First-principles data

Task: estimate the hybrid DFT (HSE06) result for Si-site Ni (Ni(Si)) in 4H-silicon carbide (space group No. 186) (4H polytype, charge -2, spin 1, on the hexagonal site of Si, about C3v symmetry, nucleus: C with 4 Si at 1.87 to 1.91 Å, 4.74 Å from the atom with the most spin, mean of 3 alike).
Answer: ¹³C hyperfine tensor eigenvalue with the smallest absolute value 0.38 MHz, ¹³C hyperfine principal value A_2 (intermediate in magnitude) 0.41 MHz, ¹³C hyperfine tensor eigenvalue with the largest absolute value 1.20 MHz and part of the ¹³C hyperfine constant a_iso due to core-electron spin polarization -0.09 MHz

Q: What does hybrid DFT (HSE06) give for the vacancy–B complex (V(C)–B(C)) in carbon (space group No. 227) (charge -1, spin 1, about C3v symmetry, nucleus: C with 4 C at 1.54 to 1.56 Å, 2.46 Å from the atom with the most spin, mean of 3 alike)?
A: The ¹³C hyperfine tensor eigenvalue with the smallest absolute value is 11.3 MHz, the ¹³C hyperfine principal value A_2 (intermediate in magnitude) is 11.5 MHz, the ¹³C hyperfine tensor eigenvalue with the largest absolute value is 17.1 MHz and the part of the ¹³C hyperfine constant a_iso due to core-electron spin polarization is -1.71 MHz.